a dielectric-dependent hybrid with spin–orbit coupling run on Ca0.5Pb0.5TiO3/Sr0.5Ca0.5TiO3 interface on a (001) SrTiO3 substrate finished: hole barrier from the first layer into the second = 1.246 eV, calculated first layer's gap = 2.259 eV, calculated second layer's gap = 3.636 eV